Relaxed structures from a DFT study of a neutral Zn atom on In's site in clean InN(0001)-2×2 with In adatoms

They can include metastable forms and reference structures, such as a clean host or a free molecule. Learned potentials proposed many of the starting structures, and made any amorphous part.

A slab (B3F9H9In62N60Zn, net moment 2 μB), relaxed in r2SCAN+rVV10 with the first 45 atoms held:
144
Lattice="12.2549 0 0 -6.1275 10.6131 0 0 0 30" pbc="T T F"
F 0.753 0.077 6
F 2.754 1.078 6
F 8.748 2.382 6
F 6.88 3.615 6
F 8.882 4.616 6
F 2.62 5.92 6
F 0.753 7.153 6
F 2.754 8.154 6
F -3.507 9.457 6
B 2.042 0 6.457
B 8.17 3.538 6.457
B 2.042 7.075 6.457
H 8.17 0 6.987
H -1.021 1.769 6.987
H 5.106 1.769 6.987
H 2.042 3.538 6.987
H -1.021 5.307 6.987
H 5.106 5.307 6.987
H -4.085 7.075 6.987
H -1.021 8.844 6.987
H 5.106 8.844 6.987
N 2.042 0 7.997
N 8.17 0 7.997
N -1.021 1.769 7.997
N 5.106 1.769 7.997
N 2.042 3.538 7.997
N 8.17 3.538 7.997
N -1.021 5.307 7.997
N 5.106 5.307 7.997
N -4.085 7.075 7.997
N 2.042 7.075 7.997
N -1.021 8.844 7.997
N 5.106 8.844 7.997
In 4.085 0 8.685
In 10.213 0 8.685
In 1.021 1.769 8.685
In 7.149 1.769 8.685
In -2.042 3.538 8.685
In 4.085 3.538 8.685
In 1.021 5.307 8.685
In 7.149 5.307 8.685
In -2.043 7.075 8.685
In 4.085 7.075 8.685
In -5.106 8.844 8.685
In 1.021 8.844 8.685
N 10.211 0.002 10.836
N 1.015 1.777 10.842
N 7.146 1.761 10.848
N -2.034 3.536 10.846
N 4.084 3.539 10.838
N 1.019 5.299 10.846
N 7.145 5.315 10.842
N -2.044 7.077 10.836
N 4.093 7.074 10.846
N 7.147 8.836 10.846
N 1.017 8.851 10.842
N -2.034 10.612 10.848
In 2.039 0.003 11.528
In 8.169 3.542 11.528
In -1.021 5.306 11.547
In 2.041 7.078 11.53
In 5.107 8.844 11.547
In -1.018 1.769 11.557
In 5.107 1.768 11.551
In 2.039 3.534 11.555
In 5.111 5.308 11.555
In 8.168 7.073 11.557
In -1.016 8.844 11.555
In 2.04 10.608 11.555
N 2.034 0.009 13.697
N -1.016 1.768 13.717
N 5.105 1.771 13.712
N 2.036 3.53 13.714
N 8.167 3.549 13.697
N -1.022 5.308 13.701
N 5.116 5.309 13.714
N 2.039 7.082 13.699
N 8.168 7.07 13.717
N -1.011 8.84 13.714
N 5.105 8.846 13.701
N 2.041 10.603 13.714
In 1.02 1.766 14.435
In 7.158 1.772 14.38
In -2.044 3.541 14.39
In 4.081 3.545 14.389
In 1.019 5.31 14.39
In 7.152 5.307 14.435
In -2.041 7.073 14.398
In 4.083 7.079 14.39
In -5.108 8.848 14.389
In 1.024 8.839 14.435
In -2.05 10.607 14.38
In 4.087 10.611 14.399
N 7.161 1.77 16.543
N -2.044 3.544 16.548
N 4.078 3.549 16.549
N 1.016 5.305 16.548
N 4.089 7.078 16.547
N 7.144 8.848 16.547
N -2.05 10.602 16.542
N 1.012 1.768 16.628
N 7.153 5.313 16.628
N -2.038 7.073 16.553
N 1.025 8.836 16.628
N 4.084 10.608 16.554
In 5.107 1.768 17.187
In 8.189 0.021 17.253
In 11.186 1.771 17.262
In 8.191 3.517 17.257
In 2.048 3.566 17.253
In -1.021 5.306 17.275
In 5.078 5.316 17.255
In 2.066 7.034 17.263
In -4.063 7.117 17.26
In -1.049 8.837 17.254
In 5.107 8.844 17.275
In -4.078 10.585 17.256
N 5.107 1.771 19.316
N 11.171 1.77 19.448
N -1.02 5.306 19.378
N 2.074 7.021 19.449
N -4.054 7.131 19.444
N 5.106 8.845 19.378
N 8.179 0.024 19.456
N 8.181 3.513 19.461
N 2.058 3.559 19.456
N 5.079 5.305 19.459
N -1.048 8.847 19.458
N -4.069 10.591 19.459
In 0.987 1.768 19.819
In 7.165 5.336 19.817
In 1.037 8.814 19.819
In 4.096 0.019 20.158
In 7.128 1.768 20.165
In 4.094 3.521 20.163
In -2.039 3.547 20.306
In 1.014 5.303 20.304
In -2.039 7.068 20.307
In 4.091 7.083 20.306
In 7.14 8.844 20.31
In 4.086 10.605 20.301
Zn 5.107 1.772 22.07
In -1.015 5.312 22.279
In 5.105 8.854 22.279

A slab (B3F9H9In62N60Zn), relaxed in r2SCAN+rVV10 with the first 45 atoms held:
144
Lattice="12.2549 0 0 -6.1275 10.6131 0 0 0 30" pbc="T T F"
F 0.753 0.077 6
F 2.754 1.078 6
F 8.748 2.382 6
F 6.88 3.615 6
F 8.882 4.616 6
F 2.62 5.92 6
F 0.753 7.153 6
F 2.754 8.154 6
F -3.507 9.457 6
B 2.042 0 6.457
B 8.17 3.538 6.457
B 2.042 7.075 6.457
H 8.17 0 6.987
H -1.021 1.769 6.987
H 5.106 1.769 6.987
H 2.042 3.538 6.987
H -1.021 5.307 6.987
H 5.106 5.307 6.987
H -4.085 7.075 6.987
H -1.021 8.844 6.987
H 5.106 8.844 6.987
N 2.042 0 7.997
N 8.17 0 7.997
N -1.021 1.769 7.997
N 5.106 1.769 7.997
N 2.042 3.538 7.997
N 8.17 3.538 7.997
N -1.021 5.307 7.997
N 5.106 5.307 7.997
N -4.085 7.075 7.997
N 2.042 7.075 7.997
N -1.021 8.844 7.997
N 5.106 8.844 7.997
In 4.085 0 8.685
In 10.213 0 8.685
In 1.021 1.769 8.685
In 7.149 1.769 8.685
In -2.042 3.538 8.685
In 4.085 3.538 8.685
In 1.021 5.307 8.685
In 7.149 5.307 8.685
In -2.043 7.075 8.685
In 4.085 7.075 8.685
In -5.106 8.844 8.685
In 1.021 8.844 8.685
N 4.094 -0.001 10.847
N 10.209 0.002 10.835
N 1.017 1.777 10.843
N 7.145 1.761 10.847
N -2.036 3.536 10.846
N 4.085 3.537 10.836
N 1.021 5.297 10.846
N 7.143 5.314 10.843
N -2.042 7.079 10.835
N 4.094 7.071 10.846
N 7.147 8.838 10.846
N 1.016 8.853 10.843
In 2.042 0.004 11.532
In 8.167 3.54 11.532
In -1.02 5.306 11.544
In 2.04 7.079 11.527
In 5.106 8.844 11.544
In -1.018 1.769 11.552
In 5.107 1.768 11.553
In 2.043 3.534 11.558
In 5.109 5.304 11.558
In 8.168 7.072 11.552
In -1.018 8.847 11.558
In 2.039 10.611 11.559
N 2.04 0.008 13.701
N -1.016 1.767 13.709
N 5.107 1.769 13.711
N 2.046 3.53 13.719
N 8.165 3.544 13.702
N -1.021 5.31 13.697
N 5.111 5.3 13.719
N 2.037 7.085 13.695
N 8.17 7.071 13.709
N -1.015 8.846 13.719
N 5.104 8.847 13.697
N 2.038 10.609 13.719
In 4.082 0.002 14.398
In 1.018 1.768 14.428
In 7.149 1.773 14.399
In -2.042 3.54 14.383
In 4.088 3.532 14.414
In 1.022 5.31 14.382
In 7.151 5.309 14.427
In -2.042 7.074 14.396
In 4.082 7.077 14.382
In 1.023 8.842 14.434
In 7.146 8.845 14.383
In 4.086 10.612 14.397
N -2.037 3.544 16.538
N 1.021 5.306 16.537
N -2.039 7.072 16.549
N 4.086 7.076 16.537
N 7.14 8.843 16.537
N 4.08 0.001 16.566
N 1.005 1.77 16.614
N 7.15 1.774 16.566
N 4.094 3.522 16.582
N 7.154 5.32 16.613
N 1.023 8.841 16.624
N 4.085 10.61 16.551
In 8.197 3.53 17.242
In 2.041 3.564 17.246
In 5.083 5.321 17.247
In -4.092 10.585 17.242
In 8.192 0.023 17.257
In 5.119 1.747 17.28
In 11.186 1.772 17.265
In -1.016 5.307 17.268
In 2.064 7.039 17.255
In -4.064 7.118 17.262
In -1.052 8.836 17.257
In 5.103 8.841 17.268
N 2.134 3.55 19.448
N 8.212 3.562 19.429
N -0.986 5.308 19.369
N 2.067 7.033 19.436
N -4.06 7.125 19.446
N 5.087 8.817 19.369
N -4.126 10.587 19.429
N 8.172 0.047 19.451
N 5.087 1.806 19.465
N 11.179 1.773 19.451
N 5.048 5.235 19.452
N -1.063 8.863 19.451
Zn 4.098 3.514 19.67
In 1.005 1.804 19.807
In 7.124 5.341 19.805
In 1.029 8.829 19.804
In 3.998 0.012 20.171
In 7.181 1.853 20.176
In -2.023 3.563 20.305
In 1.065 5.278 20.271
In 4.088 7.028 20.273
In -2.033 7.064 20.287
In 7.118 8.836 20.309
In 4.086 10.599 20.285
In 5.478 1.12 22.317
In -0.956 5.333 22.251
In 5.059 8.814 22.252

A slab (B3F9H9In62N60Zn, net moment 2 μB), relaxed in r2SCAN+rVV10 with the first 45 atoms held:
144
Lattice="12.2549 0 0 -6.1275 10.6131 0 0 0 30" pbc="T T F"
F 0.753 0.077 6
F 2.754 1.078 6
F 8.748 2.382 6
F 6.88 3.615 6
F 8.882 4.616 6
F 2.62 5.92 6
F 0.753 7.153 6
F 2.754 8.154 6
F -3.507 9.457 6
B 2.042 0 6.457
B 8.17 3.538 6.457
B 2.042 7.075 6.457
H 8.17 0 6.987
H -1.021 1.769 6.987
H 5.106 1.769 6.987
H 2.042 3.538 6.987
H -1.021 5.307 6.987
H 5.106 5.307 6.987
H -4.085 7.075 6.987
H -1.021 8.844 6.987
H 5.106 8.844 6.987
N 2.042 0 7.997
N 8.17 0 7.997
N -1.021 1.769 7.997
N 5.106 1.769 7.997
N 2.042 3.538 7.997
N 8.17 3.538 7.997
N -1.021 5.307 7.997
N 5.106 5.307 7.997
N -4.085 7.075 7.997
N 2.042 7.075 7.997
N -1.021 8.844 7.997
N 5.106 8.844 7.997
In 4.085 0 8.685
In 10.213 0 8.685
In 1.021 1.769 8.685
In 7.149 1.769 8.685
In -2.042 3.538 8.685
In 4.085 3.538 8.685
In 1.021 5.307 8.685
In 7.149 5.307 8.685
In -2.043 7.075 8.685
In 4.085 7.075 8.685
In -5.106 8.844 8.685
In 1.021 8.844 8.685
N 1.017 1.775 10.843
N 7.146 1.76 10.849
N -2.036 3.538 10.844
N 4.088 3.539 10.834
N 1.018 5.301 10.844
N 7.144 5.316 10.844
N -2.045 7.08 10.837
N 4.094 7.073 10.849
N 7.145 8.834 10.847
N 1.015 8.852 10.843
N -2.032 10.612 10.847
N 4.082 10.611 10.834
In 2.043 -0.001 11.527
In -1.021 1.769 11.546
In 2.042 3.537 11.547
In 8.168 3.541 11.53
In -1.022 5.307 11.545
In 2.04 7.079 11.53
In 5.106 1.768 11.553
In 5.111 5.306 11.558
In 8.166 7.073 11.561
In -1.018 8.846 11.561
In 5.107 8.844 11.552
In 2.04 10.608 11.558
N 2.043 0.001 13.694
N -1.022 1.768 13.7
N 5.104 1.77 13.711
N 2.044 3.538 13.7
N 8.166 3.547 13.698
N -1.023 5.31 13.698
N 5.115 5.302 13.719
N 2.037 7.084 13.698
N 8.165 7.07 13.723
N -1.013 8.846 13.723
N 5.106 8.847 13.711
N 2.042 10.603 13.719
In 4.08 0.002 14.401
In 10.215 0.005 14.403
In 1.021 1.77 14.396
In 7.153 1.771 14.384
In -2.042 3.54 14.387
In 4.08 3.537 14.403
In 1.02 5.308 14.387
In 7.151 5.302 14.438
In -2.041 7.073 14.397
In 4.081 7.073 14.384
In -5.105 8.85 14.4
In 1.024 8.84 14.439
N 7.158 1.767 16.545
N -2.036 3.541 16.54
N 1.015 5.303 16.54
N 4.082 7.066 16.544
N 4.079 0.007 16.571
N 10.219 0.007 16.565
N 1.016 1.777 16.556
N 4.076 3.534 16.565
N 7.152 5.302 16.632
N -2.042 7.075 16.554
N 1.023 8.839 16.633
N -5.111 8.853 16.57
In 5.124 1.777 17.239
In 5.09 8.834 17.238
In 2.033 0.015 17.252
In 8.189 0.026 17.257
In -1.026 1.785 17.268
In 8.203 3.502 17.262
In 2.03 3.55 17.265
In -1.021 5.307 17.269
In 5.074 5.303 17.256
In 2.057 7.029 17.263
In -4.065 7.103 17.254
In -1.055 8.84 17.258
N 1.995 0.083 19.449
N -0.954 1.796 19.437
N 5.149 1.779 19.384
N 1.985 3.493 19.432
N 8.212 3.493 19.447
N -1.033 5.329 19.372
N 2.061 7.017 19.448
N 5.076 8.815 19.382
N 8.219 0.013 19.457
N 5.071 5.27 19.456
N -4.082 7.121 19.457
N -1.063 8.864 19.462
Zn 1.004 1.797 19.691
In 7.163 5.289 19.808
In 1.029 8.822 19.811
In 4.035 0.048 20.085
In 10.292 0.057 20.136
In 3.994 3.496 20.131
In -5.124 8.91 20.083
In 7.212 1.754 20.314
In -1.993 3.526 20.261
In 1.007 5.256 20.262
In 4.068 7.015 20.31
In -2.048 7.079 20.33
In 5.155 1.86 22.246
In 5.011 8.848 22.249
In -1.003 5.287 22.263

A slab (B3F9H9In62N60Zn, net moment 2 μB), relaxed in r2SCAN+rVV10 with the first 45 atoms held:
144
Lattice="12.2549 0 0 -6.1275 10.6131 0 0 0 30" pbc="T T F"
F 0.753 0.077 6
F 2.754 1.078 6
F 8.748 2.382 6
F 6.88 3.615 6
F 8.882 4.616 6
F 2.62 5.92 6
F 0.753 7.153 6
F 2.754 8.154 6
F -3.507 9.457 6
B 2.042 0 6.457
B 8.17 3.538 6.457
B 2.042 7.075 6.457
H 8.17 0 6.987
H -1.021 1.769 6.987
H 5.106 1.769 6.987
H 2.042 3.538 6.987
H -1.021 5.307 6.987
H 5.106 5.307 6.987
H -4.085 7.075 6.987
H -1.021 8.844 6.987
H 5.106 8.844 6.987
N 2.042 0 7.997
N 8.17 0 7.997
N -1.021 1.769 7.997
N 5.106 1.769 7.997
N 2.042 3.538 7.997
N 8.17 3.538 7.997
N -1.021 5.307 7.997
N 5.106 5.307 7.997
N -4.085 7.075 7.997
N 2.042 7.075 7.997
N -1.021 8.844 7.997
N 5.106 8.844 7.997
In 4.085 0 8.685
In 10.213 0 8.685
In 1.021 1.769 8.685
In 7.149 1.769 8.685
In -2.042 3.538 8.685
In 4.085 3.538 8.685
In 1.021 5.307 8.685
In 7.149 5.307 8.685
In -2.043 7.075 8.685
In 4.085 7.075 8.685
In -5.106 8.844 8.685
In 1.021 8.844 8.685
N 10.209 0.003 10.836
N 1.019 1.777 10.843
N 7.147 1.761 10.841
N -2.037 3.537 10.849
N 4.083 3.539 10.831
N 1.02 5.295 10.849
N 7.143 5.313 10.846
N -2.041 7.078 10.836
N 4.094 7.071 10.847
N 7.149 8.838 10.846
N 1.015 8.854 10.844
N -2.034 10.61 10.843
In 2.045 0.005 11.532
In 5.107 1.769 11.542
In 8.164 3.536 11.535
In -1.021 5.307 11.549
In 2.04 7.078 11.525
In 5.108 8.844 11.541
In 8.164 0.002 11.561
In -1.016 1.769 11.552
In 2.046 3.532 11.563
In 5.107 5.301 11.559
In 8.17 7.073 11.554
In -1.019 8.848 11.561
N 2.045 0.012 13.698
N 8.16 0.003 13.72
N -1.013 1.766 13.711
N 5.104 1.772 13.681
N 2.051 3.524 13.723
N 8.157 3.535 13.705
N -1.022 5.31 13.708
N 5.107 5.293 13.718
N -4.081 7.075 13.715
N 2.039 7.081 13.694
N -1.018 8.85 13.721
N 5.108 8.848 13.694
In 4.09 0.022 14.414
In 1.022 1.764 14.434
In 7.12 1.77 14.427
In 4.097 3.513 14.438
In 10.205 3.534 14.375
In 1.029 5.303 14.379
In 7.149 5.309 14.412
In -2.037 7.08 14.403
In 4.087 7.076 14.373
In 1.024 8.842 14.421
In -5.104 8.856 14.381
In 4.082 10.611 14.387
N 10.198 3.536 16.538
N 1.032 5.291 16.544
N 4.098 7.077 16.529
N -5.104 8.866 16.539
N 4.075 10.607 16.543
N 4.121 0.072 16.559
N 1.008 1.764 16.629
N 7.059 1.77 16.585
N 4.125 3.465 16.592
N 7.151 5.326 16.603
N -2.026 7.084 16.575
N 1.03 8.837 16.613
In 8.162 0.049 17.207
Zn 5.091 1.755 17.196
In 11.185 1.763 17.242
In 2.089 3.542 17.222
In 8.148 3.501 17.191
In -1.011 5.289 17.218
In 5.068 5.281 17.201
In 2.074 7.042 17.224
In -4.076 7.122 17.22
In -1.049 8.906 17.213
In -4.024 10.598 17.24
In 5.11 8.847 17.254
N 5.053 1.711 19.255
N 8.193 0.041 19.421
N 11.177 1.77 19.438
N 8.168 3.532 19.399
N 2.049 3.566 19.448
N -1.001 5.259 19.367
N 5.064 5.329 19.405
N -4.067 7.116 19.433
N 2.077 7.052 19.415
N -1.04 8.841 19.425
N 5.105 8.847 19.362
N -4.074 10.569 19.43
In 1.006 1.749 19.773
In 7.131 5.328 19.781
In 1.041 8.849 19.77
In 7.073 1.782 19.99
In 4.127 3.502 20.029
In -2.016 7.046 20.041
In 10.162 3.513 20.237
In 1.054 5.336 20.223
In 4.091 7.088 20.278
In 7.135 8.856 20.286
In -2.059 10.595 20.263
In 4.083 10.603 20.285
In 5.086 1.765 22.237
In -0.959 5.177 22.244
In 5.106 8.84 22.261

A slab (B3F9H9In62N60Zn, net moment 2 μB), relaxed in r2SCAN+rVV10 with the first 45 atoms held:
144
Lattice="12.2549 0 0 -6.1275 10.6131 0 0 0 30" pbc="T T F"
F 0.753 0.077 6
F 2.754 1.078 6
F 8.748 2.382 6
F 6.88 3.615 6
F 8.882 4.616 6
F 2.62 5.92 6
F 0.753 7.153 6
F 2.754 8.154 6
F -3.507 9.457 6
B 2.042 0 6.457
B 8.17 3.538 6.457
B 2.042 7.075 6.457
H 8.17 0 6.987
H -1.021 1.769 6.987
H 5.106 1.769 6.987
H 2.042 3.538 6.987
H -1.021 5.307 6.987
H 5.106 5.307 6.987
H -4.085 7.075 6.987
H -1.021 8.844 6.987
H 5.106 8.844 6.987
N 2.042 0 7.997
N 8.17 0 7.997
N -1.021 1.769 7.997
N 5.106 1.769 7.997
N 2.042 3.538 7.997
N 8.17 3.538 7.997
N -1.021 5.307 7.997
N 5.106 5.307 7.997
N -4.085 7.075 7.997
N 2.042 7.075 7.997
N -1.021 8.844 7.997
N 5.106 8.844 7.997
In 4.085 0 8.685
In 10.213 0 8.685
In 1.021 1.769 8.685
In 7.149 1.769 8.685
In -2.042 3.538 8.685
In 4.085 3.538 8.685
In 1.021 5.307 8.685
In 7.149 5.307 8.685
In -2.043 7.075 8.685
In 4.085 7.075 8.685
In -5.106 8.844 8.685
In 1.021 8.844 8.685
N 4.092 0.001 10.85
N 10.212 0.005 10.835
N 1.018 1.779 10.838
N 7.143 1.761 10.847
N -2.032 3.537 10.849
N 4.082 3.54 10.832
N 1.021 5.297 10.843
N 7.139 5.315 10.843
N -2.042 7.074 10.836
N 4.09 7.069 10.848
N 1.019 8.848 10.843
N 7.149 8.838 10.846
In 2.037 0.01 11.534
In 8.167 3.542 11.523
In 2.038 7.071 11.537
In -1.016 8.845 11.55
In 5.106 8.842 11.536
In -1.01 1.77 11.56
In 5.102 1.775 11.553
In 2.04 3.535 11.56
In -1.013 5.306 11.553
In 5.105 5.301 11.564
In 8.168 7.071 11.551
In 2.039 10.61 11.551
N 2.031 0.021 13.702
N -1 1.768 13.719
N 5.097 1.784 13.71
N 2.04 3.531 13.707
N 8.161 3.548 13.691
N -1.008 5.308 13.709
N 5.105 5.294 13.725
N 2.032 7.07 13.708
N 8.169 7.068 13.711
N -1.01 8.841 13.709
N 5.105 8.846 13.688
N 2.039 10.608 13.711
In 4.081 0 14.365
In 10.217 -0.001 14.381
In 7.144 1.774 14.378
In 4.061 3.537 14.447
In 10.208 3.538 14.364
In 1.033 5.289 14.438
In 7.145 5.306 14.426
In -2.038 7.071 14.387
In 4.084 7.08 14.375
In 1.027 8.839 14.426
In -5.108 8.851 14.372
In 1.034 1.788 14.48
N 10.216 -0.001 16.534
N 7.136 1.773 16.541
N 10.198 3.539 16.521
N -2.034 7.065 16.549
N 4.091 7.09 16.531
N -5.109 8.849 16.528
N -2.037 10.603 16.521
N 4.003 3.532 16.608
N 1.057 5.234 16.6
N 7.137 5.315 16.622
N 1.035 8.838 16.622
N 1.055 1.828 16.672
In 8.194 0.037 17.23
In 5.077 1.773 17.205
In 11.214 1.779 17.206
In 8.182 3.516 17.228
Zn 2.052 3.557 17.186
In -1.001 5.281 17.204
In 5.042 5.301 17.216
In 2.067 7.016 17.218
In -4.069 7.116 17.23
In -1.046 8.846 17.225
In -4.069 10.601 17.208
In 5.109 8.849 17.253
N 8.199 0.061 19.429
N 5.121 1.734 19.357
N 11.188 1.761 19.397
N 8.206 3.535 19.423
N 2.061 3.574 19.376
N -1.058 5.3 19.357
N 5.082 5.332 19.429
N -4.049 7.131 19.429
N 2.075 7.067 19.43
N 5.105 8.841 19.359
N -1.041 8.875 19.422
N -4.071 10.57 19.398
In 1.024 1.775 19.652
In 7.161 5.335 19.776
In 1.04 8.872 19.776
In 4.091 3.522 19.975
In 1.003 5.306 19.982
In 7.17 1.808 20.199
In -2.019 7.112 20.186
In 10.226 3.491 20.262
In 4.094 7.091 20.312
In 7.137 8.856 20.268
In -2.091 10.604 20.258
In 4.1 10.61 20.263
In 5.162 1.69 22.232
In -1.121 5.318 22.232
In 5.124 8.881 22.259

A slab (B3F9H9In62N60Zn, net moment 2 μB), relaxed in r2SCAN+rVV10 with the first 45 atoms held:
144
Lattice="12.2549 0 0 -6.1275 10.6131 0 0 0 30" pbc="T T F"
F 0.753 0.077 6
F 2.754 1.078 6
F 8.748 2.382 6
F 6.88 3.615 6
F 8.882 4.616 6
F 2.62 5.92 6
F 0.753 7.153 6
F 2.754 8.154 6
F -3.507 9.457 6
B 2.042 0 6.457
B 8.17 3.538 6.457
B 2.042 7.075 6.457
H 8.17 0 6.987
H -1.021 1.769 6.987
H 5.106 1.769 6.987
H 2.042 3.538 6.987
H -1.021 5.307 6.987
H 5.106 5.307 6.987
H -4.085 7.075 6.987
H -1.021 8.844 6.987
H 5.106 8.844 6.987
N 2.042 0 7.997
N 8.17 0 7.997
N -1.021 1.769 7.997
N 5.106 1.769 7.997
N 2.042 3.538 7.997
N 8.17 3.538 7.997
N -1.021 5.307 7.997
N 5.106 5.307 7.997
N -4.085 7.075 7.997
N 2.042 7.075 7.997
N -1.021 8.844 7.997
N 5.106 8.844 7.997
In 4.085 0 8.685
In 10.213 0 8.685
In 1.021 1.769 8.685
In 7.149 1.769 8.685
In -2.042 3.538 8.685
In 4.085 3.538 8.685
In 1.021 5.307 8.685
In 7.149 5.307 8.685
In -2.043 7.075 8.685
In 4.085 7.075 8.685
In -5.106 8.844 8.685
In 1.021 8.844 8.685
N 4.095 0.009 10.849
N 10.211 0.001 10.838
N 1.025 1.785 10.844
N 7.136 1.763 10.847
N -2.033 3.535 10.845
N 4.085 3.54 10.818
N 1.029 5.291 10.846
N 7.134 5.312 10.845
N -2.044 7.079 10.836
N 4.096 7.063 10.849
N 7.145 8.835 10.847
N 1.016 8.854 10.841
In 2.041 0.004 11.52
In 8.161 0.003 11.549
In -1.008 1.769 11.547
In 8.166 3.54 11.517
In -1.011 5.307 11.533
In 2.041 7.078 11.518
In 8.163 7.066 11.549
In 5.103 8.836 11.541
In -1.02 8.853 11.548
In 5.094 1.792 11.582
In 2.068 3.534 11.591
In 5.097 5.283 11.592
N 2.032 -0.001 13.693
N 8.158 0.005 13.712
N -0.999 1.766 13.71
N 5.063 1.844 13.727
N 2.127 3.534 13.741
N 8.173 3.543 13.687
N 5.07 5.23 13.743
N -1.005 5.313 13.687
N 2.031 7.092 13.687
N 8.162 7.059 13.714
N 5.095 8.834 13.701
N -1.019 8.855 13.709
In 4.088 0.045 14.343
In -2.036 3.545 14.346
In 1.057 5.286 14.348
In 4.081 7.029 14.345
In 10.209 0.001 14.363
In 1.061 1.797 14.391
In 7.107 1.79 14.351
Zn 4.086 3.532 14.377
In 7.111 5.285 14.387
In -2.037 7.074 14.363
In 1.02 8.845 14.412
In 7.142 8.843 14.362
N 10.206 0.001 16.532
N 7.152 1.767 16.527
N 4.09 3.526 16.463
N -2.033 3.551 16.508
N 1.013 5.314 16.516
N -2.034 7.072 16.525
N 4.076 7.075 16.518
N 7.135 8.844 16.542
N -2.045 10.605 16.515
N 1.018 1.774 16.603
N 7.159 5.307 16.598
N 1.019 8.843 16.62
In 5.094 1.777 17.149
In 2.082 3.577 17.147
In 5.068 5.284 17.133
In 8.181 0.029 17.216
In 11.196 1.78 17.193
In 8.201 3.51 17.188
In -1.013 5.308 17.231
In 2.056 7.037 17.22
In -4.057 7.1 17.189
In -1.063 8.845 17.223
In 5.082 8.837 17.194
In -4.066 10.595 17.185
N 5.111 1.72 19.321
N -1.018 5.317 19.344
N 5.057 8.843 19.347
N 8.189 0.035 19.439
N 11.193 1.795 19.391
N 8.212 3.519 19.389
N 2.067 3.588 19.385
N 5.09 5.303 19.368
N 2.066 7.04 19.42
N -4.059 7.119 19.408
N -1.071 8.846 19.42
N -4.084 10.598 19.399
In 1.013 1.801 19.721
In 7.167 5.31 19.725
In 1.011 8.835 19.757
In 4.111 3.511 20.005
In 7.107 8.851 20.032
In 7.154 1.806 20.138
In 10.229 0.047 20.2
In 4.085 7.028 20.214
In -2.031 3.559 20.258
In 1.014 5.309 20.257
In -2.033 7.071 20.271
In -2.077 10.586 20.252
In 5.148 1.697 22.223
In -1.013 5.308 22.246
In 4.964 8.834 22.228

A slab (B3F9H9In62N60Zn, net moment 2 μB), relaxed in r2SCAN+rVV10 with the first 45 atoms held:
144
Lattice="12.2549 0 0 -6.1275 10.6131 0 0 0 30" pbc="T T F"
F 0.753 0.077 6
F 2.754 1.078 6
F 8.748 2.382 6
F 6.88 3.615 6
F 8.882 4.616 6
F 2.62 5.92 6
F 0.753 7.153 6
F 2.754 8.154 6
F -3.507 9.457 6
B 2.042 0 6.457
B 8.17 3.538 6.457
B 2.042 7.075 6.457
H 8.17 0 6.987
H -1.021 1.769 6.987
H 5.106 1.769 6.987
H 2.042 3.538 6.987
H -1.021 5.307 6.987
H 5.106 5.307 6.987
H -4.085 7.075 6.987
H -1.021 8.844 6.987
H 5.106 8.844 6.987
N 2.042 0 7.997
N 8.17 0 7.997
N -1.021 1.769 7.997
N 5.106 1.769 7.997
N 2.042 3.538 7.997
N 8.17 3.538 7.997
N -1.021 5.307 7.997
N 5.106 5.307 7.997
N -4.085 7.075 7.997
N 2.042 7.075 7.997
N -1.021 8.844 7.997
N 5.106 8.844 7.997
In 4.085 0 8.685
In 10.213 0 8.685
In 1.021 1.769 8.685
In 7.149 1.769 8.685
In -2.042 3.538 8.685
In 4.085 3.538 8.685
In 1.021 5.307 8.685
In 7.149 5.307 8.685
In -2.043 7.075 8.685
In 4.085 7.075 8.685
In -5.106 8.844 8.685
In 1.021 8.844 8.685
N 4.084 0 10.849
N 10.218 0.01 10.835
N 1.017 1.778 10.824
N 7.148 1.761 10.847
N -2.027 3.53 10.848
N 4.074 3.536 10.837
N 1.022 5.288 10.849
N 7.143 5.316 10.846
N -2.044 7.079 10.836
N 4.091 7.07 10.846
N -5.104 8.845 10.846
N 1.016 8.852 10.844
In 5.104 1.769 11.538
In 8.177 3.541 11.522
In -1.02 5.306 11.538
In 5.104 5.299 11.55
In 2.036 7.072 11.522
In 8.166 7.08 11.55
In 5.107 8.845 11.53
In 2.049 10.61 11.548
In 2.028 0.025 11.561
In -0.992 1.769 11.587
In 2.028 3.512 11.592
In -1.021 8.851 11.552
N 1.993 0.082 13.719
N -0.931 1.767 13.736
N 5.111 1.771 13.697
N 1.999 3.458 13.744
N 8.181 3.548 13.695
N -1.025 5.317 13.697
N 5.103 5.289 13.714
N 2.028 7.074 13.694
N 8.163 7.085 13.714
N 5.101 8.841 13.682
N -1.02 8.854 13.717
N 2.056 10.605 13.71
In 4.035 0.019 14.344
In -2.005 3.51 14.345
In 1.029 5.266 14.348
In -5.107 8.897 14.346
In 10.253 0.024 14.357
Zn 1.019 1.766 14.401
In 7.154 1.77 14.351
In 4.042 3.516 14.369
In 7.148 5.308 14.394
In -2.043 7.078 14.376
In 4.08 7.079 14.351
In 1.024 8.845 14.406
N 1.013 1.766 16.541
N 7.149 1.77 16.523
N -2.045 3.54 16.517
N 1.025 5.312 16.522
N 4.086 7.086 16.514
N 7.136 8.846 16.513
N -2.046 10.608 16.515
N 4.086 10.604 16.522
N 4.088 3.53 16.552
N 7.144 5.316 16.598
N -2.037 7.07 16.555
N 1.025 8.85 16.614
In 8.201 0.036 17.209
In 5.108 1.748 17.188
In 11.221 1.764 17.167
In 2.03 3.536 17.155
In 8.186 3.519 17.182
In -1.009 5.288 17.193
In 5.067 5.321 17.191
In 2.067 7.046 17.209
In -4.083 7.12 17.193
In 5.106 8.848 17.23
In -1.051 8.858 17.202
In -4.091 10.605 17.165
N 5.105 1.722 19.343
N -0.99 5.272 19.348
N 5.104 8.844 19.343
N 8.189 0.059 19.417
N 11.171 1.774 19.39
N 8.169 3.537 19.383
N 2.048 3.57 19.407
N 5.06 5.323 19.407
N -4.068 7.12 19.409
N 2.075 7.063 19.403
N -1.051 8.852 19.426
N -4.084 10.574 19.376
In 0.995 1.756 19.712
In 7.133 5.333 19.757
In 1.039 8.862 19.751
In 4.098 3.513 20.019
In -2.022 7.041 20.033
In 7.155 1.804 20.162
In 10.175 3.521 20.186
In 1.061 5.342 20.216
In -2.107 10.591 20.241
In 4.093 10.61 20.247
In 4.086 7.097 20.276
In 7.134 8.86 20.255
In 5.161 1.662 22.226
In -0.955 5.161 22.229
In 5.114 8.864 22.244
